Task: estimate the r2SCAN+rVV10 result for the reaction N(surface) + 2 H2O(g) → 2 O(surface) + NH3(g) + 1/2 H2(g) on initially bare TiN(100), after replacing 1.4 N per nm² by 2 O each (0.71 nm² cell) (remark: not checked against measurements; a rebuilt layer, which a real surface needn't reach).
Answer: mean reaction energy (from zero up to this coverage) -1.57 eV